{"compound": "the reaction Hf(NH)I3* → Hf(HI)NI2* on Hf/N-terminated HfN(100)", "method": "harmonic transition-state theory on RPBE//rev-vdW-DF2", "remark": "the program warned about an electronic state", "log10(kf/s⁻¹) at 200 °C": -17.8, "log10(kf/s⁻¹) at 300 °C": -12.3, "log10(kf/s⁻¹) at 400 °C": -8.3, "log10(k_−1/s⁻¹), reverse step, T = 300 °C": 13.1}
{"compound": "V_O near the a-Al₂O₃/a-InGaZn₄O₇ interface", "system": "2.6 Å into the amorphous InGaZn4O7 from interface 2, total charge +1, reaction: H in the O vacancy → the vacancy + H on a nearby anion", "method": "r²SCAN + transition-state theory with a kT/h prefactor", "remark": "one path at one site in one model; not checked against measurements", "log10 of the ZPE-corrected forward rate constant in s⁻¹ at 125 °C": -7.4, "log10 of the ZPE-corrected forward rate constant in s⁻¹ at 400 °C": 1.1}
{"compound": "amorphous InGaZnO4 of low density (4.75 g/cm³)", "system": "O atom (bonded to 2 In and 2 Zn; 3.30 Å from the defect) at an O vacancy (charge +2; the missing O was bonded to 3 In and 1 Ga; nearest metals In at 2.0 Å, Ga at 2.2 Å, In at 2.4 Å, In at 2.8 Å and Zn at 3.5 Å)", "method": "r2SCAN", "remark": "such values missed their lab check; a learned potential made the glass; the sign means little, as η is near 1", "¹⁷O C_Q [MHz]": -2.40, "quadrupolar asymmetry": 0.97}
{"compound": "gas-phase dissociative electron attachment e⁻ + SiF(NHMe) → SiF + NHMe⁻", "method": "CCSD(T)//ωB97X-D3(BJ)", "remark": "not checked against measurements", "0 K thermochemical threshold energy [eV]": 3.99}
{"compound": "gas-phase electron-impact dissociative ionization e + WF₅(SH) → WF₅⁺ + SH + 2e", "method": "PBE0-D3(BJ)//ωB97X-D3(BJ)", "remark": "not checked against measurements", "0 K thermochemical threshold energy [eV]": 11.37}
{"compound": "the (33-62) twin boundary in WC-type MoP", "method": "r2SCAN", "remark": "not checked against measurements", "grain boundary energy (γgb) [J/m²]": 1.814, "excess volume per unit area [Å]": 0.26}
{"compound": "gaseous TaEt2", "method": "PBE0-D3(BJ)", "energy of the quartet relative to the doublet [kJ/mol]": 2.1}
{"compound": "ZrO₂ in the polar orthorhombic Pca2_1 phase", "system": "film orientation (111), biaxial strain +3%, domain state: single, tensor axes: 1 = long axis, 3 = P direction from the fluorite reference", "method": "PBEsol", "remark": "not checked against measurements", "elastic constant C11 [GPa]": 238, "elastic constant C22 [GPa]": 343, "elastic constant C33 [GPa]": 349, "elastic constant C23 [GPa]": 101, "elastic constant C13 [GPa]": 59, "elastic constant C12 [GPa]": 75}